DFT results

At the PBEsol level, indium monotelluride (InTe) (space group I4/mcm, #140) (+2% (001) biaxial strain) shows a lattice constant a of 8.499 Å, a cell parameter along the c axis of 6.977 Å, a density of 6.390 g cm⁻³, an average nearest-neighbor distance ⟨d_NN⟩ of 2.994 Å, a shortest Te–neighbor distance in the first coordination shell of 2.829 Å and a longest center-to-vertex distance in the Te coordination polyhedron of 2.829 Å. Measurements on unstrained InTe (I4/mcm) find a density of 6.29 g/cm³ (298 K). Measurements on unstrained InTe (TlSe type (B37), I4/mcm) find a = 8.42, c = 7.12 Å.